## the aqueous cleavage of the Si-O bond of Si(OH)-O at a corner of the cube Si8O12, whose other corners bear H (a cluster model of SiO2) by HF, 3 further explicit waters, etchant at 1 mol/L, associative path
ωB97M-V/C-PCM//B3LYP-D4 results
remark: this method missed its lab check; the change with temperature is unreliable
log10 of the reaction rate per bond in 1/s from the Eyring equation at 80 °C with 1 M etchant: -0.1